At the LAK on r2SCAN geometries level, an O atom (neighbours Ga at 1.87 Å (which has 4 O), Ga at 1.88 Å (5 O), Ga at 1.92 Å (3 O); 2.99 Å from the defect) at an O vacancy (charge +1; the missing O was bonded to 3 Ga; nearest metals Ga at 1.7 Å, Ga at 2.0 Å, Ga at 2.3 Å, Ga at 3.1 Å and Ga at 3.2 Å) in Ga$_2$O$_3$ with an amorphous structure (remark: not checked against measurements; a learned potential made the glass; this form is never the stable one in HSE06) shows an A$_{iso}$(¹⁷O) of -62.4 MHz, a ¹⁷O hyperfine tensor eigenvalue closest to zero of -50.0 MHz, a ¹⁷O hyperfine coupling A$_{yy}$ (intermediate-magnitude principal value) of -50.4 MHz and a ¹⁷O hyperfine coupling A$_{zz}$ (largest-magnitude principal value) of -86.7 MHz.
According to LAK on r2SCAN geometries, an O atom (neighbours Zn at 2.00 Å (which has 3 O), In at 2.19 Å (6 O), In at 2.30 Å (5 O), In at 2.41 Å (5 O); 2.95 Å from the defect) at an O vacancy (charge +1; the missing O was bonded to 1 In and 2 Zn; nearest metals Zn at 2.1 Å, Zn at 2.2 Å, In at 2.2 Å, Zn at 3.5 Å and In at 5.0 Å) in InGaZnO$_4$ in a low-density amorphous state at 5.24 g/cm³ (remark: not checked against measurements; a learned potential made the glass; this form is never the stable one in HSE06) has an A$_{iso}$(¹⁷O) of -119 MHz, a ¹⁷O hyperfine tensor eigenvalue closest to zero of -107 MHz, a ¹⁷O hyperfine coupling A$_{yy}$ (intermediate-magnitude principal value) of -107 MHz and a ¹⁷O hyperfine coupling A$_{zz}$ (largest-magnitude principal value) of -143 MHz.
At the LAK on r2SCAN geometries level, an O atom (neighbours Ga at 1.81 Å (which has 3 O), Ga at 1.86 Å (4 O), Zn at 2.03 Å (3 O); 2.88 Å from the defect) at an O vacancy (charge +1; the missing O was bonded to 3 Ga; nearest metals Ga at 1.6 Å, Ga at 1.7 Å, Ga at 2.6 Å, Ga at 3.3 Å and Ga at 3.4 Å) in a-Ga-Zn-O (cation ratio Ga:Zn = 5:1) (remark: not checked against measurements; a learned potential made the glass; the structure isn't a minimum in HSE06; this form is never the stable one in HSE06) shows an A$_{iso}$(¹⁷O) of -38.9 MHz, a ¹⁷O hyperfine tensor eigenvalue closest to zero of -18.5 MHz, a ¹⁷O hyperfine coupling A$_{yy}$ (intermediate-magnitude principal value) of -19.5 MHz and a ¹⁷O hyperfine coupling A$_{zz}$ (largest-magnitude principal value) of -78.9 MHz.
According to HSE06 on r2SCAN geometries, an O atom (neighbours Ga at 1.89 Å (which has 3 O), Ga at 1.93 Å (5 O), Ga at 1.94 Å (4 O); 2.62 Å from the defect) at an O vacancy holding one H (charge 0; as H on metal; the missing O was bonded to 3 Ga; nearest metals Ga at 1.8 Å, Ga at 1.9 Å, Ga at 2.2 Å, Ga at 3.3 Å and In at 3.9 Å) in a-In-Ga-O (cation ratio In:Ga = 1:5) (remark: not checked against measurements; a learned potential made the glass; the structure isn't a minimum in HSE06; this form is never the stable one in HSE06) has an A$_{iso}$(¹⁷O) of -92.0 MHz, a ¹⁷O hyperfine tensor eigenvalue closest to zero of -82.0 MHz, a ¹⁷O hyperfine coupling A$_{yy}$ (intermediate-magnitude principal value) of -83.0 MHz and a ¹⁷O hyperfine coupling A$_{zz}$ (largest-magnitude principal value) of -110 MHz.
At the HSE06 on r2SCAN geometries level, an O atom (neighbours Ga at 1.75 Å (which has 3 O), Ga at 1.78 Å (4 O); 3.68 Å from the defect) at an O vacancy holding one H (charge 0; as H on metal; the missing O was bonded to 2 Ga and 2 Zn; nearest metals Zn at 1.9 Å, Ga at 2.1 Å, Ga at 2.1 Å, Zn at 2.3 Å and Zn at 3.2 Å) in a-Ga-Zn-O (cation ratio Ga:Zn = 1:1) (remark: not checked against measurements; a learned potential made the glass; this form is never the stable one in HSE06) shows an A$_{iso}$(¹⁷O) of -15.4 MHz, a ¹⁷O hyperfine tensor eigenvalue closest to zero of 10.3 MHz, a ¹⁷O hyperfine coupling A$_{yy}$ (intermediate-magnitude principal value) of 11.0 MHz and a ¹⁷O hyperfine coupling A$_{zz}$ (largest-magnitude principal value) of -67.4 MHz.
According to HSE06 on r2SCAN geometries, an O atom (neighbours Zn at 1.95 Å (which has 4 O), Zn at 1.97 Å (5 O), In at 2.11 Å (5 O), Zn at 2.13 Å (4 O); 2.52 Å from the defect) at interstitial H (charge 0; as unbonded H; nearest metals Zn at 2.3 Å, Ga at 2.5 Å, Zn at 2.7 Å, Ga at 2.7 Å and In at 2.7 Å) in amorphous phase of In-Ga-Zn-O with 1:2:1 cation stoichiometry (remark: a learned potential made the glass; this form is never the stable one in HSE06) has an A$_{iso}$(¹⁷O) of -14.3 MHz, a ¹⁷O hyperfine tensor eigenvalue closest to zero of -6.2 MHz, a ¹⁷O hyperfine coupling A$_{yy}$ (intermediate-magnitude principal value) of -6.4 MHz and a ¹⁷O hyperfine coupling A$_{zz}$ (largest-magnitude principal value) of -30.1 MHz.
According to r²SCAN, an O atom (neighbours In at 2.11 Å (which has 5 O), In at 2.14 Å (4 O), In at 2.18 Å (6 O); 3.23 Å from the defect) at an O vacancy (charge +1; the missing O was bonded to 4 In; nearest metals In at 1.9 Å, In at 2.1 Å, In at 2.3 Å, In at 2.8 Å and Zn at 3.8 Å) in amorphous In-Ga-Zn oxide (In:Ga:Zn = 3:1:1) (remark: not checked against measurements; a learned potential made the glass; the structure isn't a minimum in HSE06; this form is never the stable one in HSE06) has an A$_{iso}$(¹⁷O) of -55.5 MHz, a ¹⁷O hyperfine tensor eigenvalue closest to zero of -40.0 MHz, a ¹⁷O hyperfine coupling A$_{yy}$ (intermediate-magnitude principal value) of -40.3 MHz and a ¹⁷O hyperfine coupling A$_{zz}$ (largest-magnitude principal value) of -86.3 MHz.